MoOI3 on Si-terminated tetragonal MoSi2(112) / rev-vdW-DF2 (remark: some starts fell apart, so it may be short-lived) / Mo–O bond distance in the adsorbate 2.38 angstrom